Simulation summary

* SbB2CO6 [P1, triclinic]: r2SCAN+rVV10 ΔHf -1.91 eV per atom
* Y2Co2Se5 [Imm2, orthorhombic]: r2SCAN+rVV10 ΔHf -1.29 eV per atom
* Ag2ZnSnS3 [Cm, monoclinic]: r2SCAN+rVV10 ΔHf -0.43 eV per atom
* Ca2SiO4 [Pna2_1, orthorhombic]: r²SCAN ΔHf -3.31 eV per atom; vs lab value: Ca2SiO4 (β, P21/c): formation enthalpy = -2307.5 kJ/mol